Calculated properties

PBEsol on r2SCAN+rVV10 geometries run on unsupported (001) nanosheet comprising 4 cationic layers of antipolar Pbca-Hf0.5Zr0.5O2, Miller indices referred to a 10.0 × 5.2 × 5.1 Å cell, alternating Hf and Zr planes, clean surface (remark: not checked against measurements) finished: surface energy (mean of both faces) = 1.75 J/m², energy relative to the bulk monoclinic (P21/c) phase = 758.5 meV per cation, energy of the crystal that it was cut from relative to the bulk monoclinic (P21/c) phase = 41.1 meV per cation, magnitude of the difference between its faces' vacuum levels = 0.00 eV
r2SCAN+rVV10//rev-vdW-DF2 run on CH3CH2CH2C adsorbed on Si-terminated C54-TiSi2(111) (remark: the same calculation in rev-vdW-DF2 missed its lab check) finished: formation energy (against CH4(g) and H2(g)) = 3.36 eV
r2SCAN+rVV10 run on Cl-exchanged α-cristobalite SiO2(101) (initially 4.9 single silanols per nm², 3.7 OH per nm² replaced by Cl), reaction OH(surface) + HCl(g) → Cl(surface) + H2O(g), simulation cell with a 1.63 nm² cross-section parallel to the surface (remark: not checked against measurements) finished: mean reaction energy (from zero up to this coverage) = 0.19 eV, mean reaction energy (from 2.5 per nm² up to this coverage) = 0.20 eV
r²SCAN run on amorphous 5:1:6 indium-gallium-zinc oxide, O atom (neighbours Ga at 1.97 Å (which has 5 O), Zn at 2.06 Å (5 O), In at 2.11 Å (5 O), In at 2.24 Å (6 O); 2.59 Å from the defect) at an O vacancy (charge 0; the missing O was bonded to 3 In and 1 Zn; nearest metals In at 1.5 Å, Zn at 1.8 Å, In at 2.3 Å, In at 2.9 Å and Zn at 3.3 Å) (remark: such values missed their lab check; a learned potential made the glass) finished: quadrupole coupling C_Q of ¹⁷O = -2.28 MHz, field-gradient asymmetry η = 0.84
PBE0-D3(BJ) run on the gas-phase reaction Ga(NEt2)3 → Ga(NEt2)2 + NEt2 finished: Ga-N distance to the leaving ligand in the reactant = 1.829 Å, total Wiberg-Mayer bond order to the leaving ligand = 0.94, relaxed force constant of the bond that breaks = 324 N/m, Bader charge on the leaving ligand in the reactant = -0.56 e, electronic dissociation energy to unrelaxed fragments = 326 kJ/mol
rev-vdW-DF2//r2SCAN+rVV10 run on AlN(10-10), with one F on each top Al and one H on each top N, after adsorbing 8.6 HF per nm², removal of one surface atom as NH3(g), simulation cell with a 0.93 nm² cross-section parallel to the surface (remark: not checked against measurements; a rebuilt layer, which a real surface needn't reach; an upper bound) finished: removal energy (at the easiest site found, with any ligands taken from the surface) = 1.63 eV
scalar-relativistic r2SCAN run on an isolated pair of neutral P and Rb atoms, lowest electronic state found finished: highest occupied orbital energy (0.2 Å apart) = -4.84 eV, highest occupied orbital energy (0.25 Å apart) = -4.82 eV, highest occupied orbital energy (0.3 Å apart) = -5.17 eV, highest occupied orbital energy (0.35 Å apart) = -4.03 eV, highest occupied orbital energy (0.4 Å apart) = -4.05 eV, highest occupied orbital energy (0.45 Å apart) = -3.64 eV
r2SCAN-D4//ωB97X-D3(BJ) run on gaseous BH2(OH2), name: aquadihydridoboron (remark: not checked against measurements; the neutral has a lower form) finished: vertical ionization energy = 6.88 eV, adiabatic ionization energy = 5.83 eV, adiabatic electron affinity (the anion is in loosely held pieces) = 3.39 eV
rev-vdW-DF2//r2SCAN+rVV10 run on TiCl4 adsorbed on fluorinated anatase TiO2(001), with 4.7 terminal F per nm², non-dissociative adsorption, θ = 0.78 nm⁻² (remark: not checked against measurements; the real surface's reconstruction is left out) finished: adsorption energy (negative if bound) = -0.98 eV
rev-vdW-DF2 run on Al(CH3)3F adsorbate on Al3Ti(110), Al-terminated finished: shortest bond from adsorbate F to surface Al = 1.81 Å, longest Al-C bond length within the adsorbate = 2.03 Å, Al-F bond length within the adsorbate = 1.90 Å
HSE06 on r2SCAN geometries run on InGaZnO4 in the amorphous phase, H atom (neighbours Ga at 1.60 Å (which has 3 O), In at 2.39 Å (5 O); nearest O at 2.83 and 2.85 Å) at an O vacancy holding two H (charge +2; as one H on metal and a hydroxyl; the missing O was bonded to 1 In, 1 Ga and 1 Zn; nearest metals Ga at 1.8 Å, In at 2.4 Å, Zn at 2.5 Å, Zn at 3.0 Å and Ga at 3.6 Å) (remark: such values missed their lab check, which had only other elements; a learned potential made the glass) finished: quadrupole coupling C_Q of ²H = 0.067 MHz, field-gradient asymmetry η = 0.13
LAK on r2SCAN geometries run on amorphous 5:1:3 indium-gallium-zinc oxide, O atom (bonded to 1 In, 1 Ga and 1 Zn at 1.77 to 2.09 Å), pristine structure from quench run 2 (remark: such values missed their lab check; a learned potential made the glass) finished: quadrupole coupling C_Q of ¹⁷O = 4.38 MHz